DFT results

Task: estimate the r2SCAN on HSE06 geometries result for Ge_{Al}-Va_{N} in wurtzite AlN (charge +1, spin 1/2, about Cs symmetry, nucleus: Al with 3 N at 1.86 to 1.89 Å, 3.11 Å from the atom with the most spin, mean of 2 alike) (remark: the isotropic part lacks core polarization).
Answer: ²⁷Al Fermi contact coupling A_iso 119 MHz and ²⁷Al dipolar hyperfine coupling b (A∥ = a_iso + 2b) 10.3 MHz

Task: estimate the DD-PBE0 on HSE06 geometries result for Hf_{Al}-Va_{Al} in alpha-Al2O3 (charge -3, spin 1/2, about C1 symmetry, nucleus: Al with 6 O at 1.86 to 1.95 Å, part of the defect, 3.58 Å from the atom with the most spin) (remark: the isotropic part lacks core polarization).
Answer: ²⁷Al Fermi contact coupling A_iso 6.84 MHz and ²⁷Al dipolar hyperfine coupling b (A∥ = a_iso + 2b) 0.57 MHz